Calculated properties

[GGA-PBEsol] Ti2CoCuSb2 (titanium cobalt copper antimonide) [R3m], (11-20) facet, film 8.4 angstroms in thickness: γ_surf = 1.20 J m⁻²
[PET-MAD-S 1.6 (machine-learned potential)] rock-salt PbTe [Fm-3m], (110) facet, film 7.0 angstroms in thickness: γ_surf = 0.52 J m⁻²
[r²SCAN] GeSiTi2 [P-6m2], (010) facet, film 7.0 angstroms in thickness (remark: doubtful: it includes the strain energy of another functional's geometry): γ_surf = 1.78 J m⁻²
[GGA-PBEsol] MgPb [C2/m], (100) surface, 16.4 Å film: γ_surf = 0.43 J m⁻²